Computed values

Task: estimate the HSE06 result for a defect pair of Si on the Ga site and a N self-interstitial in gallium mononitride (charge +1, spin 1/2, about Cs symmetry, nucleus: Ga with 4 N at 1.91 to 1.94 Å, 2.6 Å from the atom with the most spin).
Answer: ⁶⁹Ga quadrupole coupling constant 33.3 MHz, quadrupole asymmetry parameter 0.41, net spin within the atom's Voronoi cell 0.023 electrons, local s-channel spin population (PAW-sphere projection) 0.006 electrons, p-orbital spin population in the atom's PAW sphere 0.019 electrons and atomic d spin population ρ$_{d}$ (PAW sphere) 0.010 electrons